According to rev-vdW-DF2, Ni3Sn in P63/mmc has a D(E) averaged from about 0.4 eV below to about 0.4 eV above EF of 0.827 states/eV per atom. According to DFT-LDA, P substituting for C in a sheet of Nb2CSe2 (1 in 9) has a D(E) averaged from about 0.4 eV below to about 0.4 eV above EF of 0.244 states/eV per atom. At the rMS-RPBEl level, the point defect V_La^{0} (site 1 of 3) in CaLa3Pt2 in No. 26 (24 atoms per supercell) shows a D(E) averaged from about 0.4 eV below to about 0.4 eV above EF of 0.905 states/eV per atom. At the r2SCAN+SOC level, RuIr3 in Pm-3m shows a D(E) averaged from about 0.4 eV below to about 0.4 eV above EF of 0.871 states/eV per atom. At the HSE12s level, the point defect Zn_Ga in LaAu5Ga2Sn in No. 123 (1 of 8 replaced) shows a D(E) averaged from about 0.4 eV below to about 0.4 eV above EF of 0.342 states/eV per atom. According to HSE06 hybrid DFT, Ba2Ag4BiAs3 in P-4m2 (remark: doubtful) has a D(E) averaged from about 0.4 eV below to about 0.4 eV above EF of 0.230 states/eV per atom. At the DFT (PBEsol) level, the point defect Mg_Ti in CaTi2O4 in No. 63 (1 of 12 replaced) shows a D(E) averaged from about 0.4 eV below to about 0.4 eV above EF of 0.387 states/eV per atom. According to r2SCAN+rVV10, Co2PtCu5 in No. 65 has a D(E) averaged from about 0.4 eV below to about 0.4 eV above EF of 0.551 states/eV per atom, a spin polarization around the Fermi energy of -48.41 % and a maximum spin magnetic moment on a single atom of 2.032 μ_B. At the rMS-RPBEl level, Y8SbB18 in No. 15 (far configuration) shows a D(E) averaged from about 0.4 eV below to about 0.4 eV above EF of 0.263 states/eV per atom. According to HSE12s, Ba2CuZnO4 in P4/mmm has a D(E) averaged from about 0.4 eV below to about 0.4 eV above EF of 0.077 states/eV per atom. According to DFT-LDA, the point defect O_N in La9In3N2 in No. 164 (1 of 4 replaced) has a D(E) averaged from about 0.4 eV below to about 0.4 eV above EF of 0.860 states/eV per atom. According to DFT-LDA, Cd substituting for Au in AuSb2S2 in P-1 (1 in 6) has a D(E) averaged from about 0.4 eV below to about 0.4 eV above EF of 0.264 states/eV per atom. At the HISS level, the point defect Zn_Pd (site 2 of 4) in MgHf2Pd9 in No. 123 (1 of 18 replaced) shows a D(E) averaged from about 0.4 eV below to about 0.4 eV above EF of 0.143 states/eV per atom. At the DFT (PBEsol) level, the point defect Hf_Y in YZr11 in No. 191 (1 of 4 replaced) shows a D(E) averaged from about 0.4 eV below to about 0.4 eV above EF of 1.257 states/eV per atom. At the EV93 level, ordered Zr0.5Ti0.5FeIrGa in No. 115 shows a D(E) averaged from about 0.4 eV below to about 0.4 eV above EF of 0.327 states/eV per atom. According to mBEEF, TaRuCoAl in No. 216 has a D(E) averaged from about 0.4 eV below to about 0.4 eV above EF of 0.338 states/eV per atom, a spin polarization around the Fermi energy of 97.15 % and a maximum spin magnetic moment on a single atom of 1.199 μ_B. At the HSE12s level, the point defect Pb_Mo in TaMo2 in No. 139 (1 of 18 replaced) shows a D(E) averaged from about 0.4 eV below to about 0.4 eV above EF of 0.480 states/eV per atom. At the HSE03 level, the point defect V_Co^{0} (4-fold site) in Co9B2Si4 in No. 121 (30 atoms per supercell) shows a D(E) averaged from about 0.4 eV below to about 0.4 eV above EF of 0.241 states/eV per atom, a spin polarization around the Fermi energy of -10.45 %, a M_tot per cell of 16.72 μ_B and a maximum spin magnetic moment on a single atom of 1.470 μ_B. At the HISS+SOC level, Y2FeRu3As2P2 in No. 5 shows a D(E) averaged from about 0.4 eV below to about 0.4 eV above EF of 0.231 states/eV per atom and a ΔE_mix vs. I4mm YRu2AsP and I4mm YFe2AsP of 8.425 meV per atom. At the optB88-vdW level, La2Ir2Al3 in No. 12 shows a D(E) averaged from about 0.4 eV below to about 0.4 eV above EF of 0.633 states/eV per atom. At the HSE06 hybrid DFT level, Hf2Te in C2/m shows a D(E) averaged from about 0.4 eV below to about 0.4 eV above EF of 0.503 states/eV per atom. At the DFT (PBEsol) level, NiPtSe4 in No. 1 shows a D(E) averaged from about 0.4 eV below to about 0.4 eV above EF of 0.410 states/eV per atom. According to DFT (PBEsol), CaRuFeSi2 in No. 119 has a D(E) averaged from about 0.4 eV below to about 0.4 eV above EF of 0.765 states/eV per atom. At the r2SCAN meta-GGA level, Sr3Ni3Ga4 in No. 160 (remark: doubtful: the average over energy may be far from the value at the Fermi level itself, and can even change the other way) shows a D(E) averaged from about 0.4 eV below to about 0.4 eV above EF of 0.456 states/eV per atom.